First-principles data

ecandrewsite (ZnTiO<sub>3</sub>), Y<sub>Ti</sub> center, substitution level 1/8 by PBEsol+U (remark: doubtful: the moment doesn't fit the electron count, so bands are partly filled on this k-mesh) → net spin moment of the cell 0.747 μB, largest spin moment on one atom 0.063 μB
Bi<sub>2</sub>O<sub>2</sub>BrI [#99] by r2SCAN+D3(BJ) → volume 23 Å³/atom
Hf5Si3 [P63/mcm], W substituting for Si, 1 in 12 by PBEsol → substitution energy 3.3 eV
AlSe [#166] by rVV10 (remark: doubtful: it relaxed to a cell whose proportions differ from the given one's by over 8%) → shear modulus (Hill average) 16.81 GPa, Young's modulus (Hill average) 42.78 GPa, Poisson's ratio (Hill average) 0.272
Ga<sub>2</sub>AlB<sub>2</sub>P<sub>5</sub> [#8] by MS1 → electron effective mass 0.35 m_e
Ti<sub>3</sub>Cu<sub>4</sub>Al [#25] by r2SCAN → lattice constant a 3.020 Å, lattice constant b 6.191 Å, lattice constant c 5.913 Å
Pt<sub>3</sub>TeSe<sub>5</sub> [#146], sheet, 2-layer-thick film by LDA (remark: doubtful) → ionization potential 5.3 eV
Ga<sub>3</sub>NP<sub>2</sub>(010) surface [#44], d<sub>slab</sub> = 16.4 Å by HSE06 → ionization potential 5.7 eV
HfVGa [#74], W<sub>V</sub> center, substitution level 1/12 by r2SCAN → density of states within about 0.4 eV of the Fermi level 0.855 states/eV per atom
In<sub>2</sub>Ga<sub>5</sub>As<sub>6</sub>Sb [#8], neutral Ga<sub>i</sub> center, 42-atom supercell, referenced to the pure elements by BEEF-vdW (remark: doubtful: it includes the strain energy of another functional's geometry) → formation energy 2.3 eV
SmRuGe [#129] by HSE03 → magnetic moment 2.0 μB/atom
Cu<sub>3</sub>O<sub>2</sub>F<sub>2</sub>(010) surface [#14], d<sub>slab</sub> = 12.0 Å by PET-OMat-S (machine-learned potential) → surface energy 0.7 J/m2
Ni2Se3 [R-3] by LDA (remark: doubtful: it includes the strain energy of another functional's geometry) → formation energy -0.2 eV/atom
MgZrRhAl [#216], Cd<sub>Al</sub> center, substitution level 1/8 by HSE06 → calculated widest gap near the Fermi level 0.747 eV, calculated gap between filled and empty levels 0.000 eV
InSb-IV [#63] by PBEsol → formation energy 0.0 eV/atom [experiment: InSb (cubic, F-43m): formation enthalpy = -30.5 kJ/mol (298 K)]
rock-salt SrO [Fm-3m], Bi substituting for Sr, 1 in 16 by r2SCAN → substitution energy 6.2 eV